Simulation summary

crystal	symmetry	case	method	result
PbTe₂	Pa3̄	n-type carriers	HSE06 with spin–orbit coupling	highest power factor over relaxation time (300 K) 22 ×10¹⁰ W/(m K² s); highest power factor over relaxation time (600 K) 35 ×10¹⁰ W/(m K² s); highest power factor over relaxation time (900 K) 40 ×10¹⁰ W/(m K² s)
SmZrF₇	P2₁	-	r2SCAN	elastic constant (C11) 98.4 GPa; elastic constant (C12) 60.7 GPa; elastic constant (C13) 25.5 GPa; elastic constant (C22) 68.0 GPa; elastic constant (C23) 17.4 GPa; elastic constant (C33) 133 GPa
Cs₂Hg₃Ge₂S₈	P1̄	-	HSE06	electronic permittivity 4.72; refractive index 2.17; birefringence 0.183; reflectance below the gap 0.137; electronic polarisability 55.1 Å³ per formula unit
ZrSnTe₄	Cmc2₁	-	r2SCAN and r2SCAN+rVV10	electronic permittivity 12.7; ionic permittivity 3.59; refractive index 3.56; birefringence 0.802; reflectance below the gap 0.315; electronic polarisability 36.5 Å³ per formula unit